Simulation summary

Calculations on LiBF<sub>4</sub> (lithium tetrafluoroborate) (#152) with DFT-PBE yield a net magnetic moment μ of 0.00 Bohr magnetons per atom.
Calculations on BaSrCaBr<sub>6</sub> (#149) with optB88-vdW yield a net magnetic moment μ of 0.00 Bohr magnetons per atom.
With DFT-PBE, we obtain for UMo<sub>8</sub> (#148) a net magnetic moment μ of 0.00 Bohr magnetons per atom.
Calculations on CoVO<sub>3</sub>F (#11) with r²SCAN+U yield a net magnetic moment μ of 0.00 Bohr magnetons per atom.